The band of the Si-O stretch of OH bonded to Si (the 3rd highest in wavenumber of 3 such; one mode per cell) at the reacting site before the step O-H* + O-SiMe2(NMe2)* → (O)2SiMe2* + HNMe2 (earlier: SiMe2(NMe2)2 binds at O-H and loses NMe2 as HNMe2) on amorphous SiO2 with 4.1 OH per nm² (1.5 nm² cell) was studied in PBEsol (remark: not checked against measurements; one small patch, and a learned potential made the glass), where its per-cell infrared absorption intensity for light polarized normal to the surface equals 5.5 km/mol.

The band of the bend of OH bonded to two Hf (the 2nd highest in wavenumber of 4 such; one mode per cell) at the reacting site after the step O-H* + MoO2Cl2 → O-MoO2Cl* + HCl on a-HfO2 surface at a coverage of 6.7 OH/nm² (cell area 1.2 nm²) was studied in PBEsol (remark: not checked against measurements; one small patch, and a learned potential made the glass; the product may have lower forms), where its per-cell infrared absorption intensity for light polarized normal to the surface equals 3.8 km/mol.

The band of the Zn-O stretch of O bonded to two Ga and two Zn (mixed with the Zn-C stretch of CH2 bonded to C and Zn; one mode per cell) at the reacting site after the step O-H* + ZnEt2 → O-ZnEt* + C2H6 on amorphous InGaZnO4 with 6.9 OH per nm² (1.2 nm² cell) was studied in rev-vdW-DF2 (remark: not checked against measurements; one small patch, and a learned potential made the glass; the product may have lower forms), where its per-cell infrared absorption intensity for light polarized normal to the surface equals 4.3 km/mol.

The band of the torsion of OH bonded to Si (2 modes per cell) at the reacting site before the step O-H* + SiMe3(NMe2) → O-SiMe3* + HNMe2 on OH–Si(111) with one OH on every atop site (cell area 1.2 nm²) was studied in r2SCAN+rVV10 (remark: not checked against measurements; an idealized termination; less sure, as it couples to atoms that were held), where its per-cell infrared absorption intensity for light polarized normal to the surface equals 0.1 km/mol.

The band of the bend of CH bonded to two C and three Mo (mixed with the bend of CH bonded to two C, Mo and Pt; the 2nd highest in wavenumber of 4 such; one mode per cell) at the reacting site after the step Pt(MeCp)Me3 → Pt(MeCp)Me2* + Me* on clean Mo(110) surface (cell area 1.1 nm²) was studied in rev-vdW-DF2 (remark: not checked against measurements; other bonds also changed, which the equation doesn't show; the product may have lower forms), where its per-cell infrared absorption intensity for light polarized normal to the surface equals 0.8 km/mol.

The band of the C-C stretch of CH3 bonded to C (mixed with the rock of CH3 bonded to C; the higher in wavenumber of 2 such; 2 modes per cell) at the reacting site after the step N-H* + Hf(NEtMe)4 → N-Hf(NEtMe)3* + HNEtMe on β-Si3N4(0001) with 6.0 NH2 and 6.0 NH per nm² (1.5 nm² cell) was studied in PBEsol (remark: not checked against measurements; the product may have lower forms), where its per-cell infrared absorption intensity for light polarized normal to the surface equals 1.1 km/mol.

Within PBEsol, the band of the bend of OH bonded to three Al (the lower in wavenumber of 2 such; one mode per cell) at the reacting site before the step O-H* + HfCl4 → O-HfCl3* + HCl on amorphous Al2O3 with 7.2 OH per nm² (1.1 nm² cell) (remark: not checked against measurements; one small patch, and a learned potential made the glass; other bonds also changed, which the equation doesn't show; rough, from few k-points) is found to have an infrared intensity per cell, sum of the two in-plane polarizations of 470 km/mol.

The band of the skeletal bend at CH bonded to two C and Ir (mixed with the rock of CH3 bonded to Pt; skeletal bend at Pt bonded to four C and three Ir; the higher in wavenumber of 2 such; one mode per cell) at the reacting site after the step Pt(MeCp)Me3 → Pt(MeCp)Me2* + Me* on clean Ir(111) surface (cell area 1.0 nm²) was studied in rev-vdW-DF2 (remark: not checked against measurements; other bonds also changed, which the equation doesn't show; the product may have lower forms), where its per-cell infrared absorption intensity for light polarized normal to the surface equals 1.3 km/mol.

The band of the torsion of SiH bonded to Ge (mixed with the bend of H bonded to Ge and Si; one mode per cell) at the reacting site after the step SiH3* → SiH* + H2(g) (at two bonded surface atoms (Ge-SiH3 and Ge-H)) on otherwise H-covered Ge(110) (1.4 nm² cell) was studied in rev-vdW-DF2 (remark: not checked against measurements; the product may have lower forms), where its per-cell infrared absorption intensity for light polarized normal to the surface equals 0.2 km/mol.